Computed values

r2SCAN+U predicts that LiEuBi (Pnma, #62) has a Curie Weiss temperature of -15 K.
r2SCAN gives La<sub>6</sub>CoIn<sub>2</sub>Ga (R-3, #148) a Curie Weiss temperature of -131 K.
r2SCAN gives Mn<sub>3</sub>S<sub>4</sub> (P-1, #2) a Curie Weiss temperature of -493 K.
r2SCAN+U gives EuGeS<sub>3</sub> (P-1, #2) a Curie Weiss temperature of 2.2 K.